Sn4PbS3Te2 [R3m, #160] | PBE | ΔHf: -0.4 eV/atom
Sr3SnI8 [P3m1] | r2SCAN (remark: doubtful: it includes the strain energy of another functional's geometry) | ΔHf: -1.7 eV/atom
W4S5Se3 [P3m1] | LDA (remark: doubtful: it includes the strain energy of another functional's geometry) | ΔHf: -0.9 eV/atom
Al4B3P7 [Cm, #8] | PET-OMat-S+D3(BJ) (machine-learned potential) | ΔHf: -0.3 eV/atom
ZrTe [Fm-3m, #225] | optB86b-vdW | ΔHf: -0.5 eV/atom
Ca2PbBr6 [P-3m1, #164] | PBEsol (remark: doubtful: it includes the strain energy of another functional's geometry) | ΔHf: -1.8 eV/atom
MnCoIr [Imma, #74] | SevenNet-l3i5 (machine-learned potential) (remark: not the ground state) | ΔHf: 0.2 eV/atom
WSiC2 [P-4m2, #115] | SevenNet-0 (machine-learned potential) | ΔHf: 0.2 eV/atom